Calculated properties

Crystal  Symmetry  Case  Functional  Electron affinity [eV]
Li₅CuO₄ (100)  C2/m  8.9 Å film  r2SCAN meta-GGA  4.60